DFT results

When B2 LuAu in Pm-3m is calculated with r2SCAN, the plasma energy in r2SCAN is 6.23 eV, the resistivity at 300 K of a square wire 8 nm wide in r2SCAN is 25.7 μΩ cm, the phonon-limited resistivity at 77 K by Ziman's formula in r2SCAN is 4.26 μΩ cm, the rise of the phonon-limited resistivity with temperature at 300 K in r2SCAN is 0.34 % per K, the Drude lifetime of the electrons at 300 K is 6.9 fs and the ratio of the highest to the lowest resistivity by direction in r2SCAN is 1.

We ran r2SCAN on Pd4Sr2P3 in I-4m2 and found that its plasma energy in r2SCAN is 3.35 eV, its resistivity at 300 K of a square wire 8 nm wide in r2SCAN is 43.3 μΩ cm, its phonon-limited resistivity at 77 K by Ziman's formula in r2SCAN is 6.62 μΩ cm, its rise of the phonon-limited resistivity with temperature at 300 K in r2SCAN is 0.367 % per K, its Drude lifetime of the electrons at 300 K in r2SCAN is 10.6 fs and its ratio of the highest to the lowest resistivity by direction in r2SCAN is 3.51.

We ran r2SCAN on BeTi6Te2 in P-62m and found that its plasma energy in r2SCAN is 1.57 eV, its resistivity at 300 K of a square wire 8 nm wide in r2SCAN is 125.4 μΩ cm, its phonon-limited resistivity at 77 K by Ziman's formula in r2SCAN is 16.32 μΩ cm, its rise of the phonon-limited resistivity with temperature at 300 K in r2SCAN is 0.38 % per K, its Drude lifetime of the electrons at 300 K is 14.3 fs and its ratio of the highest to the lowest resistivity by direction in r2SCAN is 1.8.

We ran r2SCAN on hexagonal ZrP in P63/mmc and found that its plasma energy in r2SCAN is 3.21 eV, its resistivity at 300 K of a square wire 8 nm wide in r2SCAN is 46.8 μΩ cm, its phonon-limited resistivity at 77 K by Ziman's formula in r2SCAN is 3.49 μΩ cm, its rise of the phonon-limited resistivity with temperature at 300 K in r2SCAN is 0.39 % per K, its Drude lifetime of the electrons at 300 K in r2SCAN is 16.0 fs and its ratio of the highest to the lowest resistivity by direction in r2SCAN is 1.74.

When Al3Rh4Mg in P4/mmm is calculated with r2SCAN, the plasma energy in r2SCAN is 4.90 eV, the resistivity at 300 K of a square wire 8 nm wide in r2SCAN is 23.9 μΩ cm, the phonon-limited resistivity at 77 K by Ziman's formula in r2SCAN is 0.31 μΩ cm, the Drude lifetime of the electrons at 300 K in r2SCAN is 71.2 fs, the ratio of the highest to the lowest resistivity by direction in r2SCAN is 1.06 and the phonon-limited resistivity at 300 K along the best direction in r2SCAN is 2.76 μΩ cm.

We ran r2SCAN on Li4H in R-3m and found that its plasma energy in r2SCAN is 5.50 eV, its resistivity at 300 K of a square wire 8 nm wide in r2SCAN is 21.3 μΩ cm, its phonon-limited resistivity at 77 K by Ziman's formula in r2SCAN is 1.41 μΩ cm, its rise of the phonon-limited resistivity with temperature at 300 K in r2SCAN is 0.412 % per K, its Drude lifetime of the electrons at 300 K in r2SCAN is 12.3 fs and its ratio of the highest to the lowest resistivity by direction in r2SCAN is 2.72.

We ran r2SCAN on tetragonal Pt2Si and found that its plasma energy in r2SCAN is 7.41 eV, its resistivity at 300 K of a square wire 8 nm wide in r2SCAN is 11.3 μΩ cm, its phonon-limited resistivity at 77 K by Ziman's formula in r2SCAN is 0.79 μΩ cm, its rise of the phonon-limited resistivity with temperature at 300 K in r2SCAN is 0.36 % per K, its Drude lifetime of the electrons at 300 K in r2SCAN is 21.2 fs and its ratio of the highest to the lowest resistivity by direction is 1.32.

We ran r2SCAN on NiCaGeH in P4/nmm and found that its plasma energy in r2SCAN is 4.34 eV, its resistivity at 300 K of a square wire 8 nm wide in r2SCAN is 27.6 μΩ cm, its phonon-limited resistivity at 77 K by Ziman's formula is 4.94 μΩ cm, its rise of the phonon-limited resistivity with temperature at 300 K in r2SCAN is 0.36 % per K, its Drude lifetime of the electrons at 300 K in r2SCAN is 9.8 fs and its ratio of the highest to the lowest resistivity by direction in r2SCAN is 9.41.

When PdLi2Sb in F-43m is calculated with r2SCAN, the plasma energy in r2SCAN is 6.02 eV, the resistivity at 300 K of a square wire 8 nm wide in r2SCAN is 26.5 μΩ cm, the phonon-limited resistivity at 77 K by Ziman's formula in r2SCAN is 2.61 μΩ cm, the rise of the phonon-limited resistivity with temperature at 300 K in r2SCAN is 0.36 % per K, the Drude lifetime of the electrons at 300 K in r2SCAN is 9.5 fs and the ratio of the highest to the lowest resistivity by direction in r2SCAN is 1.

When NiAs-type BiPt is calculated with r2SCAN, the plasma energy in r2SCAN is 7.21 eV, the resistivity at 300 K of a square wire 8 nm wide in r2SCAN is 22.0 μΩ cm, the phonon-limited resistivity at 77 K by Ziman's formula in r2SCAN is 2.60 μΩ cm, the rise of the phonon-limited resistivity with temperature at 300 K in r2SCAN is 0.34 % per K, the Drude lifetime of the electrons at 300 K in r2SCAN is 8.1 fs and the ratio of the highest to the lowest resistivity by direction in r2SCAN is 1.48.

When LaNiBN in P4/nmm is calculated with r2SCAN, the plasma energy in r2SCAN is 4.63 eV, the resistivity at 300 K of a square wire 8 nm wide in r2SCAN is 41.3 μΩ cm, the phonon-limited resistivity at 77 K by Ziman's formula in r2SCAN is 6.59 μΩ cm, the rise of the phonon-limited resistivity with temperature at 300 K in r2SCAN is 0.38 % per K, the Drude lifetime of the electrons at 300 K is 6.0 fs and the ratio of the highest to the lowest resistivity by direction in r2SCAN is 2.99.

When TiVB2 in Amm2 is calculated with r2SCAN, the plasma energy in r2SCAN is 4.52 eV, the resistivity at 300 K of a square wire 8 nm wide in r2SCAN is 14.3 μΩ cm, the phonon-limited resistivity at 77 K by Ziman's formula in r2SCAN is 0.51 μΩ cm, the rise of the phonon-limited resistivity with temperature at 300 K in r2SCAN is 0.50 % per K, the Drude lifetime of the electrons at 300 K is 17.2 fs and the ratio of the highest to the lowest resistivity by direction in r2SCAN is 2.72.

When TaH in Cccm is calculated with r2SCAN, the plasma energy in r2SCAN is 5.85 eV, the resistivity at 300 K of a square wire 8 nm wide in r2SCAN is 20.8 μΩ cm, the phonon-limited resistivity at 77 K by Ziman's formula in r2SCAN is 1.45 μΩ cm, the rise of the phonon-limited resistivity with temperature at 300 K is 0.37 % per K, the Drude lifetime of the electrons at 300 K in r2SCAN is 16.4 fs and the ratio of the highest to the lowest resistivity by direction in r2SCAN is 1.36.

We ran r2SCAN on MoN in P63/mmc and found that its plasma energy in r2SCAN is 6.83 eV, its resistivity at 300 K of a square wire 8 nm wide in r2SCAN is 19.4 μΩ cm, its phonon-limited resistivity at 77 K by Ziman's formula in r2SCAN is 2.17 μΩ cm, its rise of the phonon-limited resistivity with temperature at 300 K in r2SCAN is 0.41 % per K, its Drude lifetime of the electrons at 300 K in r2SCAN is 5.6 fs and its ratio of the highest to the lowest resistivity by direction in r2SCAN is 4.12.

We ran r2SCAN on NaCl-type BiSc and found that its plasma energy in r2SCAN is 2.48 eV, its resistivity at 300 K of a square wire 8 nm wide in r2SCAN is 68.7 μΩ cm, its phonon-limited resistivity at 77 K by Ziman's formula in r2SCAN is 2.97 μΩ cm, its rise of the phonon-limited resistivity with temperature at 300 K in r2SCAN is 0.36 % per K, its Drude lifetime of the electrons at 300 K in r2SCAN is 40.7 fs and its ratio of the highest to the lowest resistivity by direction in r2SCAN is 1.

We ran r2SCAN on La2Ni2Zn in Immm and found that its plasma energy in r2SCAN is 3.40 eV, its resistivity at 300 K of a square wire 8 nm wide in r2SCAN is 69.7 μΩ cm, its phonon-limited resistivity at 77 K by Ziman's formula is 16.83 μΩ cm, its rise of the phonon-limited resistivity with temperature at 300 K in r2SCAN is 0.34 % per K, its Drude lifetime of the electrons at 300 K in r2SCAN is 5.4 fs and its ratio of the highest to the lowest resistivity by direction in r2SCAN is 2.13.

When ZnCaGeH in P4/nmm is calculated with r2SCAN, the plasma energy in r2SCAN is 4.73 eV, the resistivity at 300 K of a square wire 8 nm wide in r2SCAN is 30.2 μΩ cm, the phonon-limited resistivity at 77 K by Ziman's formula is 4.09 μΩ cm, the rise of the phonon-limited resistivity with temperature at 300 K in r2SCAN is 0.38 % per K, the Drude lifetime of the electrons at 300 K in r2SCAN is 9.3 fs and the ratio of the highest to the lowest resistivity by direction in r2SCAN is 3.17.

When HfGeS in P4/nmm is calculated with r2SCAN, the plasma energy in r2SCAN is 3.10 eV, the resistivity at 300 K of a square wire 8 nm wide in r2SCAN is 54.6 μΩ cm, the phonon-limited resistivity at 77 K by Ziman's formula in r2SCAN is 2.83 μΩ cm, the rise of the phonon-limited resistivity with temperature at 300 K is 0.37 % per K, the Drude lifetime of the electrons at 300 K in r2SCAN is 24.0 fs and the ratio of the highest to the lowest resistivity by direction in r2SCAN is 10.77.

When LiSn3 in I4/mmm is calculated with r2SCAN, the plasma energy in r2SCAN is 6.74 eV, the resistivity at 300 K of a square wire 8 nm wide in r2SCAN is 40.7 μΩ cm, the phonon-limited resistivity at 77 K by Ziman's formula in r2SCAN is 7.67 μΩ cm, the rise of the phonon-limited resistivity with temperature at 300 K in r2SCAN is 0.34 % per K, the Drude lifetime of the electrons at 300 K in r2SCAN is 3.2 fs and the ratio of the highest to the lowest resistivity by direction is 1.10.

When Cd2BaGe2 in I4/mmm is calculated with r2SCAN, the plasma energy in r2SCAN is 3.14 eV, the resistivity at 300 K of a square wire 8 nm wide in r2SCAN is 92.9 μΩ cm, the phonon-limited resistivity at 77 K by Ziman's formula in r2SCAN is 11.52 μΩ cm, the rise of the phonon-limited resistivity with temperature at 300 K in r2SCAN is 0.34 % per K, the Drude lifetime of the electrons at 300 K is 9.4 fs and the ratio of the highest to the lowest resistivity by direction in r2SCAN is 1.18.

We ran r2SCAN on Ba2N in R-3m and found that its plasma energy in r2SCAN is 2.13 eV, its resistivity at 300 K of a square wire 8 nm wide in r2SCAN is 74.1 μΩ cm, its phonon-limited resistivity at 77 K by Ziman's formula in r2SCAN is 11.07 μΩ cm, its rise of the phonon-limited resistivity with temperature at 300 K in r2SCAN is 0.37 % per K, its Drude lifetime of the electrons at 300 K in r2SCAN is 15.1 fs and its ratio of the highest to the lowest resistivity by direction is 21.82.

We ran r2SCAN on Ag3Pd2Sr in Amm2 and found that its plasma energy in r2SCAN is 5.00 eV, its resistivity at 300 K of a square wire 8 nm wide in r2SCAN is 21.4 μΩ cm, its phonon-limited resistivity at 77 K by Ziman's formula in r2SCAN is 1.45 μΩ cm, its rise of the phonon-limited resistivity with temperature at 300 K in r2SCAN is 0.34 % per K, its Drude lifetime of the electrons at 300 K is 28.0 fs and its ratio of the highest to the lowest resistivity by direction in r2SCAN is 1.44.

We ran r2SCAN on NiMoP2 in P63/mmc and found that its plasma energy in r2SCAN is 3.39 eV, its resistivity at 300 K of a square wire 8 nm wide in r2SCAN is 41.2 μΩ cm, its phonon-limited resistivity at 77 K by Ziman's formula in r2SCAN is 2.49 μΩ cm, its rise of the phonon-limited resistivity with temperature at 300 K in r2SCAN is 0.39 % per K, its Drude lifetime of the electrons at 300 K in r2SCAN is 19.6 fs and its ratio of the highest to the lowest resistivity by direction in r2SCAN is 1.02.

When RuZr6Sb2 in P-62m is calculated with r2SCAN, the plasma energy in r2SCAN is 2.99 eV, the resistivity at 300 K of a square wire 8 nm wide in r2SCAN is 66.8 μΩ cm, the phonon-limited resistivity at 77 K by Ziman's formula in r2SCAN is 23.72 μΩ cm, the rise of the phonon-limited resistivity with temperature at 300 K in r2SCAN is 0.35 % per K, the Drude lifetime of the electrons at 300 K in r2SCAN is 4.5 fs and the ratio of the highest to the lowest resistivity by direction is 4.07.

We ran r2SCAN on Ti2InH2 in I4/mmm and found that its plasma energy in r2SCAN is 3.78 eV, its resistivity at 300 K of a square wire 8 nm wide in r2SCAN is 29.4 μΩ cm, its phonon-limited resistivity at 77 K by Ziman's formula in r2SCAN is 3.09 μΩ cm, its rise of the phonon-limited resistivity with temperature at 300 K in r2SCAN is 0.384 % per K, its Drude lifetime of the electrons at 300 K is 13.2 fs and its ratio of the highest to the lowest resistivity by direction in r2SCAN is 4.99.

When Cu4KSe3 in P4/mmm is calculated with r2SCAN, the plasma energy in r2SCAN is 2.26 eV, the resistivity at 300 K of a square wire 8 nm wide in r2SCAN is 89.2 μΩ cm, the phonon-limited resistivity at 77 K by Ziman's formula is 18.38 μΩ cm, the rise of the phonon-limited resistivity with temperature at 300 K in r2SCAN is 0.343 % per K, the Drude lifetime of the electrons at 300 K in r2SCAN is 11.3 fs and the ratio of the highest to the lowest resistivity by direction in r2SCAN is 4.47.

When MgScB in P-3m1 is calculated with r2SCAN, the plasma energy in r2SCAN is 4.29 eV, the resistivity at 300 K of a square wire 8 nm wide in r2SCAN is 24.7 μΩ cm, the phonon-limited resistivity at 77 K by Ziman's formula in r2SCAN is 1.41 μΩ cm, the rise of the phonon-limited resistivity with temperature at 300 K in r2SCAN is 0.443 % per K, the Drude lifetime of the electrons at 300 K in r2SCAN is 14.2 fs and the ratio of the highest to the lowest resistivity by direction in r2SCAN is 2.18.

We ran r2SCAN on InCdMg6 in P-6m2 and found that its plasma energy in r2SCAN is 5.92 eV, its resistivity at 300 K of a square wire 8 nm wide in r2SCAN is 22.8 μΩ cm, its phonon-limited resistivity at 77 K by Ziman's formula in r2SCAN is 1.54 μΩ cm, its rise of the phonon-limited resistivity with temperature at 300 K in r2SCAN is 0.36 % per K, its Drude lifetime of the electrons at 300 K in r2SCAN is 15.3 fs and its ratio of the highest to the lowest resistivity by direction is 1.20.

When CaBe2Ge2-type Ni2LaAs2 is calculated with r2SCAN, the plasma energy in r2SCAN is 3.67 eV, the resistivity at 300 K of a square wire 8 nm wide in r2SCAN is 72.4 μΩ cm, the phonon-limited resistivity at 77 K by Ziman's formula in r2SCAN is 10.81 μΩ cm, the rise of the phonon-limited resistivity with temperature at 300 K in r2SCAN is 0.342 % per K, the Drude lifetime of the electrons at 300 K in r2SCAN is 7.5 fs and the ratio of the highest to the lowest resistivity by direction in r2SCAN is 1.58.

We ran r2SCAN on AlLuSi in Cmcm and found that its plasma energy in r2SCAN is 4.52 eV, its resistivity at 300 K of a square wire 8 nm wide in r2SCAN is 23.8 μΩ cm, its phonon-limited resistivity at 77 K by Ziman's formula in r2SCAN is 1.82 μΩ cm, its rise of the phonon-limited resistivity with temperature at 300 K in r2SCAN is 0.39 % per K, its Drude lifetime of the electrons at 300 K in r2SCAN is 16.5 fs and its ratio of the highest to the lowest resistivity by direction in r2SCAN is 2.47.

We ran r2SCAN on VScB4 in P6/mmm and found that its plasma energy in r2SCAN is 3.91 eV, its resistivity at 300 K of a square wire 8 nm wide in r2SCAN is 24.0 μΩ cm, its phonon-limited resistivity at 77 K by Ziman's formula is 0.35 μΩ cm, its rise of the phonon-limited resistivity with temperature at 300 K in r2SCAN is 0.55 % per K, its Drude lifetime of the electrons at 300 K in r2SCAN is 29.4 fs and its ratio of the highest to the lowest resistivity by direction in r2SCAN is 2.13.

When NiLiP in P4/nmm is calculated with r2SCAN, the plasma energy in r2SCAN is 5.25 eV, the resistivity at 300 K of a square wire 8 nm wide in r2SCAN is 33.8 μΩ cm, the phonon-limited resistivity at 77 K by Ziman's formula in r2SCAN is 4.89 μΩ cm, the rise of the phonon-limited resistivity with temperature at 300 K in r2SCAN is 0.37 % per K, the Drude lifetime of the electrons at 300 K in r2SCAN is 5.4 fs and the ratio of the highest to the lowest resistivity by direction is 2.25.